Calculated properties

diamond-cubic germanium (Fd3̄m) was studied in rev-vdW-DF2, where its TO(Γ) frequency equals 277 cm^-1 and its ν_LO(Γ) equals 277 cm^-1. When it is measured, the zone-centre TO phonon is 298 cm⁻¹ and the zone-centre LO phonon is 301 cm⁻¹ (300 K). Within r2SCAN+U, Mn₃O₄ (manganomanganic oxide) (I4₁/amd) (remark: the highest polar mode's) is found to have a TO(Γ) frequency of 598 cm^-1. rock-salt RbCl (Fm-3m) was studied in PBE0, where its TO(Γ) frequency equals 106 cm^-1. Experimentally, it has a zone-centre TO phonon of 117 cm⁻¹. Within DFT (LDA), Li2GeO3 (Cmc21) (remark: the highest polar mode's) is found to have a TO(Γ) frequency of 806 cm^-1. Within DFT (r2SCAN), portlandite calcium dihydroxide (remark: the highest polar mode's) is found to have a TO(Γ) frequency of 3804 cm^-1. Within r2SCAN+D4, rock-salt RbBr (Fm-3m) is found to have a TO(Γ) frequency of 90.7 cm^-1. Experiment gives RbBr (Fm-3m) a zone-centre TO phonon of 92.5 cm⁻¹ (NaCl type, infrared absorption). Within r2SCAN+D4, calcite-type iron(III) borate (remark: the highest polar mode's) is found to have a TO(Γ) frequency of 1202 cm^-1. B1 argentous fluoride was studied in vdW-DF-cx, where its TO(Γ) frequency equals 191 cm^-1. Experimentally, it has a zone-centre TO phonon of 176 cm⁻¹ (low temperature). tetragonal bismuth(III) oxybromide was studied in r2SCAN+D3 (remark: the highest polar mode's), where its TO(Γ) frequency equals 474 cm^-1. Within r2SCAN+rVV10, tetragonal Na3SbS4 (P-421c) (remark: the highest polar mode's) is found to have a TO(Γ) frequency of 393 cm^-1. rock-salt lithium chloride was studied in B3LYP, where its TO(Γ) frequency equals 134 cm^-1. When it is measured, the zone-centre TO phonon is 191 cm⁻¹ (infrared reflectivity oscillator fit). Within DFT (PBE), YVO4 (I41/amd) (remark: the highest polar mode's) is found to have a TO(Γ) frequency of 790 cm^-1. Within vdW-DF-cx, Mg2Si (Fm-3m) is found to have a TO(Γ) frequency of 277 cm^-1. As measured, it has a zone-centre TO phonon of 271 cm⁻¹ (300 K, dispersive Fourier reflection spectroscopy). Within revPBE+D3, LiYF₄ (lithium yttrium tetrafluoride) (I4₁/a) (remark: the highest polar mode's) is found to have a TO(Γ) frequency of 428 cm^-1. yttrium aluminum garnet (Y₃Al₅O₁₂) was studied in r2SCANh (remark: the highest polar mode's), where its TO(Γ) frequency equals 799 cm^-1. Ag₂WO₄ (disilver tungstate) (Pnn2) was studied in revPBE (remark: the highest polar mode's), where its TO(Γ) frequency equals 847 cm^-1.